Computed values

compound; case; method; remark; result
clean (110) facet of Cu; "reaction Ru(EtCp)2 → C14H17Ru* + H* (by C-H scission; Ru(EtCp)2 = bis(ethylcyclopentadienyl)ruthenium) at a full inhibitor layer of (dimethylamino)trimethylsilane (bound by SiMe3(NMe2) → SiC5H14N* + ½ H2; 1.9 per nm²), surface cell area 1.08 nm², p = 10 Pa"; transition-state theory on r2SCAN+rVV10; "not checked against measurements; with estimated vibrations"; "Arrhenius parameter Ea for the rate constant from the adsorbed state at 250 °C 1.72 eV; log10(A / s⁻¹) for the reaction from the adsorbed state at 250 °C 13.6; log10 of the rate constant from the adsorbed state in s⁻¹ at 250 °C -3.0; log10 of the rate constant of the reverse reaction in s⁻¹ at 250 °C 3.1; log10 of the reactive uptake coefficient at 250 °C -14.2"
clean (110) facet of W; "(cyclopentadienyl)tris(dimethylamido)hafnium adsorbed on a full inhibitor layer of aniline (bound by aniline → C6H6N* + ½ H2; 2.7 per nm²), surface cell area 1.48 nm², p = 10 Pa"; transition-state theory on r2SCAN+rVV10; "not checked against measurements; with estimated vibrations"; log10 θeq of the intact molecule at 250 °C, neglecting reactions -6.8